formula; space group; case; method; electronic DOS in a window of about ±0.4 eV centered on the Fermi energy [states/eV per atom]
La3BiO; R-3m; -; HSE03; 0.926
Sn3Ge2; Cm; silicon dopant on a germanium site (next to 4 Ge and 4 Sn), x_Si = 8.33%; HSE06; 0.376